Crystal & Case & Theory & Remark & Log10 of the defect's diffusivity in cm²/s (at 100 °C, Fermi level at the conduction band minimum, with trapping at charge 0) & Log10 of the defect's diffusivity in cm²/s (at 200 °C, Fermi level at the conduction band minimum, with trapping at charge 0) & Log10 of the defect's diffusivity in cm²/s (at 300 °C, Fermi level at the conduction band minimum, with trapping at charge 0) & Log10 of the defect's diffusivity in cm²/s (at 400 °C, Fermi level at the conduction band minimum, with trapping at charge 0) \\
\hline
an O vacancy in amorphous InGaZnO4 (cooled at 3 K/ps) & 168-atom sample no. 6 & HISS + transition-state theory with r²SCAN prefactors & a learned potential made the glass; not checked against measurements & -26.2 & -21.0 & -17.6 & -15.3 \\